Calculated properties

Q: What does HSE06 hybrid DFT give for As substituting for S (site 2 of 4) in SnBi4S7 (P-3m1) (1 in 21)?
A: The computed largest spacing between adjacent energy levels near the Fermi level is 0.342 eV, the computed highest occupied to lowest unoccupied eigenvalue gap is 0.342 eV, the net spin magnetization integrated over the cell is 1 μ_B and the maximum local spin moment is 0.197 μ_B.